Computed values

Calculations on an O vacancy (charge +1; the missing O was bonded to 3 In; nearest metals In at 2.1 Å, In at 2.2 Å, In at 2.3 Å, Zn at 2.9 Å and Ga at 3.4 Å) in amorphous InGaZnO4 (cooled at 3 K/ps) with DFT-HSE06 (remark: not checked against measurements; a learned potential made the glass) yield an excess energy over the mean of the next higher and next lower charge states (positive means never the ground state) of 0.28 eV.